{"compound": "Cs6O2ClBr", "space_group": "Cmmm", "method": "MACE-MPA-0 (machine-learned potential)", "enthalpy of formation [eV/atom]": -1.40}
{"compound": "Mn8Ge", "space_group": "I4/mmm, #139", "system": "-1.6% biaxial strain in the (001) plane", "method": "HSE06", "D(E) averaged from about 0.2 eV below to about 0.2 eV above E_F [states/eV per atom]": 0.530, "strain-induced change in total energy [meV per atom]": 6.890, "average in-plane stress (tensile positive) [GPa]": -6.449}
{"compound": "La2Zn6SiGe", "space_group": "Amm2", "method": "r²SCAN", "volume per atom [Å^3/atom]": 19.0}
{"compound": "Fe3CoNi4", "space_group": "P4/mmm, #123", "method": "PBEsol", "D(E) averaged from about 0.2 eV below to about 0.2 eV above E_F [states/eV per atom]": 0.755, "spin polarisation of the electronic states near the Fermi level [%]": -46.49, "largest on-site spin moment [Bohr magnetons]": 2.531}
{"compound": "MgBeCd2Te4", "space_group": "P3m1, #156", "method": "r²SCAN", "Debye temperature from elastic wave velocities [K]": 183.9}
{"compound": "I2Br", "space_group": "C2, #5", "system": "+0.5% uniaxial strain along [100]", "method": "PBEsol+D3(BJ)", "electron effective mass [m_e]": 0.71}
{"compound": "In5P4Sb", "space_group": "R3m, #160", "method": "AM05", "remark": "doubtful: it includes the strain energy of another functional's geometry", "enthalpy of formation [eV/atom]": -0.16}
{"compound": "CaFe5", "space_group": "P6/mmm, #191", "method": "SCAN", "remark": "doubtful: it includes the strain energy of another functional's geometry", "enthalpy of formation [eV/atom]": 0.20}
{"compound": "GdHO2", "space_group": "P21/m, #11", "method": "MACE-MPA-0 (machine-learned potential)", "volume per atom [Å^3/atom]": 11.9}
{"compound": "Sc2In3Ga2N7", "space_group": "I4mm, #107", "method": "HSE06", "calculated smallest valence-to-conduction band gap at the same k-point [eV]": 1.682}
{"compound": "CPb3", "space_group": "Pmmn, #59", "method": "OFR2", "remark": "doubtful: it includes the strain energy of another functional's geometry", "enthalpy of formation [eV/atom]": 0.77}
{"compound": "SiGe10C3", "space_group": "Imm2", "method": "PET-MAD-S 1.6 (machine-learned potential)", "volume per atom [Å^3/atom]": 17.9}
{"compound": "SrFeVF7", "space_group": "C2, #5", "method": "PBE+U", "a-axis lattice constant [Å]": 10.98, "unit-cell edge length b [Å]": 10.45, "lattice parameter c [Å]": 5.516, "interaxial angle β in the conventional cell [degrees]": 118.3}
{"compound": "La5Cd2Sn", "space_group": "I4/mcm", "method": "PBEsol", "volume per atom [Å^3/atom]": 30.3}
{"compound": "Cr2Ti3O8", "space_group": "C2/m, #12", "method": "PBEsol+DMFT", "calculated band-gap energy [eV]": 0.00}
{"compound": "Ta4Cr2C3", "space_group": "P3m1, #156", "method": "HISS+SOC", "volume per atom [Å^3/atom]": 12.2}